Simulation summary

Compound  Case  Theory  Remark  Charge state of lowest formation energy with EF at the silicon valence band edge [e]  Thermodynamically stable charge state for EF at the Si CBM [e]
Si vacancy-3H complex in the near-interface region of SiO2 on Si(001) (model no. 2)  in the silicon, 2.7 Å away from interface 1  r2SCAN meta-GGA  one site in one model; shallow levels aren't counted; includes a wider rearrangement of the stack  1  0.00
(V_O + H) complex near the interface of a HfO2/SiO2 stack on a Si(001) substrate (model 2)  d = 2.6 Å from interface 1 (upper Si(001)/a-SiO2 interface) into amorphous SiO2  HSE06 hybrid DFT  one site in one model; shallow levels aren't counted  1  -1
a Si vacancy near the interface of Si3N4 on Si(001)  9.3 Å into the Si from interface 1, at a site bonded to 4 Si  HISS  one site in one model; shallow levels aren't counted; a nearby site is lower; a lower state of another sort isn't counted; the defect moves or rebonds away from this site; the carrier is trapped on other atoms nearby  1  -2
interstitial H near the Si2N2O/Si(001) interface  on the a-Si2N2O side, 0.8 Å from interface 1, bonds to Si: 1 at charge +1, 1 at charge -1  TASK  one site in one model; shallow levels aren't counted; includes a wider rearrangement of the stack  1  -1
O vacancy near the interface of a Hf0.5Zr0.5O2 and SiO2 bilayer on Si(001), Hf0.5Zr0.5O2 outermost  2.1 Å into the amorphous SiO2 from interface 2, the first interface of SiO2 with Hf0.5Zr0.5O2, at a site bonded to 2 Si  HISS  one site in one model; shallow levels aren't counted; includes a wider rearrangement of the stack  2  0.00
interstitial H near the interfaces of the ZrO2/SiO2/Si(001) structure  interface 3 (2nd SiO2/ZrO2) + 1.0 Å into a-ZrO2, 1 O bonds at charge +1, 2 Zr bonds at charge -1  HSE06 hybrid DFT  one site in one model; shallow levels aren't counted; its depth differs with its charge  1  -1
B on Si's site near the interface of HfO2 on Si(001)  0.0 Å into the amorphous HfO2 from interface 1, the upper (001) face of Si against HfO2  HISS  one site in one model; shallow levels aren't counted; includes a wider rearrangement of the stack  1  -1